Crystal & Symmetry & Functional & Result \\
\hline
ZnAuPtMg & I-4m2 & r²SCAN & color coordinate L* 81; CIE a* 6; b* coordinate in CIELAB colour space 4; C* value in CIELAB color space 8 \\
PtPd2B & Imm2 & r²SCAN & palladium 4d occupation number per atom 9.2; barycentre of the filled part of the Pd 4d band referenced to the Fermi energy -3.12 eV; platinum 5d occupation number per atom 8.9; barycentre of the filled part of the Pt 5d band referenced to the Fermi energy -3.67 eV; boron 2p occupation number per atom 2.3; barycentre of the filled part of the B 2p band referenced to the Fermi energy -5.29 eV \\
Ta3NpO10 & Fddd & r2SCAN+U & magnitude of m_s(Np) with SOC 1.55 Bohr magnetons; total spin magnetic moment with spin-orbit coupling 1.93 μB per formula unit \\
Sn2GaTi5 & I4/mcm & r²SCAN & electronic DOS at the Fermi energy 0.91 per eV per atom \\
BiAgKCl5 & C2/c & r2SCAN shifted to the HSE06 gap+SOC & zero-frequency electronic refractive index 1.95; high-frequency dielectric constant ε_∞ 3.80; refractive index n (λ = 589 nm) 2.05; birefringence in the long-wavelength limit 0.056; Δn at 589 nm 0.074; Abbe number V_d 11 \\
UNiNaS3 & Cmcm & r²SCAN & barycentre of the filled part of the S 3p band referenced to the Fermi energy -3.72 eV \\
cubic perovskite strontium ferrate(IV) & - & r2SCAN+U & avg. Bader vol. (Sr) 15.0 Å³; avg. Bader vol. (Fe) 6.7 Å³; avg. Bader vol. (O) 11.8 Å³ \\
Ru2MnAl & P4/mmm & r²SCAN & electronic DOS at the Fermi energy 0.51 per eV per atom \\
InMgSr2 & P4/mmm & r²SCAN & maximum ρλ over the transport axes 39.2 ×10⁻¹⁶ Ω m² \\
C12H11N3O5 & P21 & r2SCAN+rVV10 & elastic constant C11 28.0 GPa; elastic constant C12 14.8 GPa; elastic constant C13 15.4 GPa; elastic constant C22 15.4 GPa; elastic constant C23 11.7 GPa; elastic constant C33 23.7 GPa \\
Mg3Rh3Bi & R-3m & r²SCAN & formation energy per atom -0.42 eV atom⁻¹ \\
AlAuZr & Pnma & r²SCAN & V_zz(Zr) -5.57 ×10²¹ V/m²; η_Q(Zr) 0.08; size of the Zr NMR quadrupolar coupling C_Q 23.7 MHz; max. NQR freq. (Zr) 7.10 MHz; V_zz(Al) 1.88 ×10²¹ V/m²; η_Q(Al) 0.06 \\